Simulation summary

At the r2SCAN+rVV10 level, Na4LaY3Te8 [R-3m] shows an average Bader charge of Na of 0.86 e, an average Bader charge of La of 1.74 e, an average Bader charge of Y of 1.88 e and an average Bader charge of Te of -1.35 e.
At the r²SCAN level, VPd12Ga3 [P4/mmm] shows a magnetization M of 0.00 μB per atom.